Calculated properties

Crystal, Symmetry, Method, Result
NaGaGeSe3S, "P1, #1", PBEsol, static dielectric constant ε0 9.1
BaSrZn2SiGe, "P3m1, #156", vdW-DF2, volume per atom 28.1 Å³ per atom